GFN1-xTB (tight binding) run on Co2Ni2Si3Ge (P1), 2 + 2 superlattice finished: bulk modulus = 125 GPa
PET-OMAD-S (machine-learned potential) run on TaSiC2 (#186) finished: bulk modulus = 203 GPa